We ran PET-OMAD-S (machine-learned potential) on Ga₅In₂P₇ [R3m, No. 160] (+4.5% uniaxial strain along [0001], other dimensions held) and found that its energy relative to the unstrained cell is 18.91 meV/atom and its uniaxial stress, positive in tension is 6.068 GPa.